First-principles data

[r2SCAN] a Si dangling bond (backed by two Ge and one Si) near the interface of HfO2/SiO2 on Si0.75Ge0.25(001) strained to Si, 0.6 Å into the Si0.75Ge0.25 from interface 4, the lower (001) face of Si0.75Ge0.25 against SiO2 (remark: one site in one model; shallow levels aren't counted): stable charge with the Fermi level at the VBM of Si0.75Ge0.25 = 0.00 e, stable charge with the Fermi level at the CBM of Si0.75Ge0.25 = -1 e
[HISS] a Si vacancy near the interface of SiO2 on Si0.75Ge0.25(110) strained to Si, 4.5 Å into the Si0.75Ge0.25 from interface 2, at a site bonded to 1 Ge + 3 Si (remark: one site in one model; shallow levels aren't counted; a broken-symmetry spin state): stable charge with the Fermi level at the VBM of Si0.75Ge0.25 = 0.00 e, stable charge with the Fermi level at the CBM of Si0.75Ge0.25 = -1 e
[TASK] interstitial H near the Si0.75Ge0.25/Si(001) heterointerface, Si0.75Ge0.25 coherent with the Si substrate, 1.3 Å deep in the Si from interface 1, bonds to 2 Si at charge +1 vs. 1 Si at charge -1 (remark: one site in one model; shallow levels aren't counted): stable charge with the Fermi level at the VBM of Si0.75Ge0.25 = 1 e, stable charge with the Fermi level at the CBM of Si0.75Ge0.25 = -1 e